DFT results

## substitutional N on the O site in amorphous In-Ga-O (In:Ga = 1:2), at an O site originally bonded to Ga at 1.78 Å, In at 2.05 Å, In at 2.12 Å
DD-PBE0 results
remark: a learned potential made the glass; not checked against measurements, and a related check on crystals missed; a single hole may be bound too weakly; one site in one model; includes a lasting rearrangement of the glass
(+/0) level's depth below the conduction band minimum: 2.61 eV
(+/0) level relative to the valence band maximum: 1.24 eV

## an O vacancy in amorphous In-Ga-Zn oxide (In:Ga:Zn = 3:1:2), 168-atom sample no. 1
r²SCAN results
remark: a learned potential made the glass; not checked against measurements; the RPA puts such levels lower in energy; corrected for the glass's own relaxation; the neutral vacancy may ionise in a larger cell
CTL (+2/0) depth from the CBM, most stable site at each charge: -0.87 eV